Calculated properties

When ordered Ge₀.₅Si₀.₅O₂ [P2/c, monoclinic] (+2% (001) biaxial strain) is calculated with r²SCAN, the mean electron effective mass is 0.31 m_e.

We ran PBE+D3(BJ) on a 2D slab of CuAlI₄ (under an in-plane biaxial strain of +1%) and found that its mean electron effective mass is 0.62 m_e.

We ran LDA on Pb₇Bi₄Se₁₃ [C2/m, monoclinic] (ε_[100] = +0.5%, uniaxial) and found that its mean electron effective mass is 0.12 m_e.

When Y₂GeSiO₇ [Cm, monoclinic] (+1% (010) biaxial strain) is calculated with r²SCAN, the mean electron effective mass is 0.48 m_e.

When trigonal elemental selenium (ε_[112̄0] = +1%, uniaxial) is calculated with PBE+D3+SOC (remark: doubtful: it relaxed to a cell whose proportions differ from the given one's by over 8%), the mean electron effective mass is 0.08 m_e.

We ran optB88-vdW on LaYAl₂O₆ [P4/mmm, tetragonal] and found that its mean electron effective mass is 0.55 m_e.

When Pb2HfTiO6 [P4/mmm] is calculated with LDA, the mean electron effective mass is 0.27 m_e.

We ran revPBE on h-BN [P63/mmc] (-2.4% uniaxial strain along [11-20], other dimensions held) and found that its mean electron effective mass is 0.52 m_e.

We ran PBEsol on Al₃P₂As [P3m1, trigonal] ([112̄0]–[11̄00] shear strain: +1.12%) (remark: doubtful) and found that its mean electron effective mass is 0.32 m_e.

When HfSiC₂ [Cm, monoclinic] ([001]–[010] shear strain: +1.2%) is calculated with PBE (remark: doubtful), the mean electron effective mass is 0.75 m_e.

When BST 50/50 [P4/mmm, tetragonal] (+1% strain along the [001] axis, no transverse cell relaxation) is calculated with r²SCAN+D3(BJ), the mean electron effective mass is 0.62 m_e.

We ran PBE on Cs₂PbSnCl₆ [P4/mmm, tetragonal] ([110]–[001] shear strain: +0.75%) and found that its mean electron effective mass is 0.25 m_e.

We ran MS2 on B1 potassium fluoride (at 12 GPa) and found that its mean electron effective mass is 0.52 m_e.

When TiSn3S4Se4 [Cm] is calculated with SCAN, the mean electron effective mass is 0.49 m_e.

We ran PBEsol on alpha-gallium(III) arsenate [P3₁21, trigonal] (+3% (112̄0) biaxial strain) and found that its mean electron effective mass is 0.45 m_e.

We ran PBE on CsAlSeTe [Fmmm, orthorhombic] and found that its mean electron effective mass is 0.46 m_e.